DFT results

[rev-vdW-DF2] surface reaction RuCl2(CO)3(ads) + Zn(ads) → RuCl(CO)3(ads) + ZnCl(ads) on Ru(0001) bearing 15.7 preadsorbed Zn per nm², in-plane cell area 1.59 nm² (remark: this method missed its lab check on clean surfaces' barriers; the clean surface's cell may differ in width; the clean surface's value is doubtful; it binds differently on the clean surface): E_TS(covered) − E_TS(clean), both relative to the gas phase = 3.30 eV
[optB88-vdW//rev-vdW-DF2] elementary step HCHO* → CH2* + O* on EtCp-covered Mo(110) (2.3 EtCp nm⁻²), in-plane cell area 1.75 nm² (remark: the same calculation in rev-vdW-DF2 missed its lab check on clean surfaces' barriers; the clean surface's cell may differ in width): E_TS(covered) − E_TS(clean), both relative to the gas phase = 0.09 eV
[rev-vdW-DF2] H2O2(ads) → OOH(ads) + H(ads) on Ir(111) at a CO precoverage of 7.8 nm⁻², in-plane cell area 1.03 nm² (remark: this method missed its lab check on clean surfaces' barriers; the layer rearranges into a higher form than its reference, and a lower one may exist; it binds differently on the clean surface): E_TS(covered) − E_TS(clean), both relative to the gas phase = 0.29 eV
[RPBE//rev-vdW-DF2] elementary step Rh(CH2CHCH2)(CO)2* → Rh(CO)2* + CH2CHCH2* over Rh(211) in the presence of 7.5 preadsorbed CO species per nm², in-plane cell area 1.07 nm² (remark: the layer rearranges into a higher form than its reference, and a lower one may exist; it binds differently on the clean surface; the clean surface's value is doubtful): E_TS(covered) − E_TS(clean), both relative to the gas phase = 4.04 eV